Q: What does ωB97M-V/SMD//B3LYP-D4 give for the first transition state in the aqueous cleavage of the B-O bond of B(OH)2-OPO(OH)2 (a cluster model of borophosphosilicate glass) by HF with H3O⁺ (3 further explicit waters, etchant at 1 mol/L, its parts already together, associative path; at this point: B-F forms)?
A: The B-O Wiberg bond order (bond to the leaving group) is 0.79, the intrinsic atomic orbital charge on the central B is 0.95 e, the intrinsic atomic orbital charge on the leaving O is -0.84 e and the B-F Wiberg bond order (forming bond) is 0.26.

Task: estimate the hybrid DFT (HSE06) result for As substituting for Si neighboring a C vacancy (As_Si–V_C) in 4H-SiC (energetically preferred configuration in each charge state) (remark: not checked against measurements).
Answer: transition level above the valence band top at a hydrostatic volume change of -1.5% (0/-1) 2.421 eV, transition level above the valence band top at a hydrostatic volume change of +1.5% (0/-1) 2.426 eV, transition level above the valence band top at -1% strain under uniaxial stress along [100] in the most favourable orientation (0/-1) 2.378 eV and transition level above the valence band top at +1% strain under uniaxial stress along [100] in the most favourable orientation (0/-1) 2.352 eV

Task: estimate the hybrid DFT (HSE06) result for the Ca interstitial (Ca_i) in Ge (in the lowest-energy configuration along its migration path) (remark: the same calculation in r2SCAN missed its lab check).
Answer: isotropic principal value of the elastic dipole (positive if it expands the crystal) (charge +2, Fermi level at the valence band top) 13.3 eV

Task: estimate the PBEsol ΔSCF on r2SCAN+rVV10 geometries result for an O atom (in C4H10O2Si; bonded to C and Si; one of 2 alike) of the adsorbed product of the step O-H* + O-Si(OEt)3* → (O)2Si(OEt)2* + EtOH (earlier: Si(OEt)4 binds at O-H and loses OEt as EtOH) on a-SiO2 (4.1 OH/nm²) (adsorption density 0.69 nm⁻²) (remark: not checked against measurements; one small patch, and a learned potential made the glass; the surface is metastable, as it has a lower form; the product may have lower forms).
Answer: core-level O 1s binding-energy shift (relative to O bonded to C and Si in gaseous Si(OEt)4) 0.49 eV